crystal & system & method & remark & result \\
\hline
amorphous Si3N4 with 4.3 NH2 and 4.3 NH per nm², carrying the product of N-H* + Ru(EtCp)(dmpd) → N-Ru(EtCp)* + Hdmpd & reaction Ru(EtCp)* + H2 → RuH(EtCp)* + H* (with that H on an atom that held the fragment), 1.16 nm² cell, gas at 10 Pa & transition-state theory on optB88-vdW//r²SCAN+rVV10 & not checked against measurements; a higher saddle may lie on the way; an unconfirmed saddle; from a constrained structure, not a true saddle; its edge-sharing tetrahedra may be unusually reactive; one patch of a glass that a learned potential made; the precursor's own reaction is doubtful; the reference surface relaxed to a lower form; the slab has a lower form & base-10 logarithm of the reverse rate coefficient in s⁻¹ at 250 °C 5.3 \\
monoclinic Ga$_2$O$_3$ & $\mathrm{W_{Ga}}$ defect, on the Ga site with 6 O neighbours at a mean 2.00 Å, net spin 2 μB at charge +1 and 3 μB at charge 0 & r2SCAN & one charge would lose its carrier to a band; the host also self-traps holes; such energies were too low in their lab check & vertical emission energy for recombination of a valence band hole with the defect in charge state 0 2.37 eV \\